Calculated properties

When Al on Zr's site next to Y on Zr's site in monoclinic ZrO2 [P21/c] (charge -1, spin 1/2, about C1 symmetry, nucleus: Zr with 7 O at 2.05 to 2.28 Å, 6.76 Å from the atom with the most spin) is calculated with PBEsol on HSE06 geometries (remark: this charge is never the stable one), the quadrupolar coupling constant of ⁹¹Zr is -23.4 MHz and the net spin within the atom's Voronoi cell is 0.001 electrons.